First-principles data

## In-Ga-O in the amorphous phase (In:Ga at. ratio 3:1), hydroxyl's O at interstitial H (charge +1)
HSE06 on r2SCAN geometries results
remark: such values missed their lab check; a learned potential made the glass; some sites aren't minima in HSE06; some sites include a lasting rearrangement of the glass
mean magnitude of the ¹⁷O quadrupolar coupling constant C_Q over the 3 sites coordinated by 1 In and 1 Ga: 5.98 MHz

## single Co adatom at an A step (with a square microfacet) of Mg(0001)
transition-state theory on r2SCAN+rVV10 results
remark: this method missed its lab check on barriers; the adatom is metastable, as it's lower once it enters or rearranges the surface; the prefactor is assumed, and may be tenfold off; only a scale, as the barrier is under 3 kT
exchange-mediated step-descent rate per path, 25 °C: 1.4e+12 s⁻¹
exchange-mediated step-descent rate per path, 100 °C: 1.4e+12 s⁻¹
exchange-mediated step-descent rate per path, 250 °C: 1.5e+12 s⁻¹
exchange-mediated step-descent rate per path, 400 °C: 1.6e+12 s⁻¹

## amorphous multicomponent oxide with In, Ga and Zn cations in a mole ratio of 3:2:1, O atom (bonded to 2 In, 1 Ga and 1 Zn; 2.88 Å from the defect) at an O vacancy with one H 2.3 Å away (charge -1; as H on metal; the missing O was bonded to 2 In and 2 Ga; the metals nearest to the vacant site are In at 1.8 Å, Ga at 2.2 Å, In at 2.4 Å, Ga at 2.4 Å and In at 2.8 Å)
HSE06 on r2SCAN geometries results
remark: such values missed their lab check; a learned potential made the glass; metals trap two of the electrons, and in HSE06 such forms are almost never as stable as charge +1
nuclear quadrupole coupling constant C_Q of ¹⁷O: 2.78 MHz

## bare alpha-Al2O3 (0001), surface Al atom (bonded to 3 O, and to O of the adsorbate; 0.3 Å above the adsorbate-free surface's top heavy atom) beside intact adsorbed COS, coverage 0.73 per nm²
r2SCAN ΔSCF on r2SCAN+rVV10 geometries results
remark: its lab check passed, but had no case like this; its calibration, in a metal, may not carry over
Al 2p3/2 BE (vs. E_vac of the adsorbate-free surface, one-point calibration to experiment): 78.91 eV